Computed values

Crystal & System & Functional & Remark & Adsorption energy before reaction (negative if bound) [eV] & Reaction energy (from the separated reactants to the product) [eV] \\
\hline
clean 2×2 adatom–rest-atom reconstructed Si(111) & etch step CH3Cl(g) → CH3 (on 1 Si) + Cl (on 1 Si) (CH3Cl breaking its C-Cl bond), 1.54 nm² cell & HSE06-D3(BJ)//r2SCAN+rVV10 & not checked against measurements & -0.42 & -3.51 \\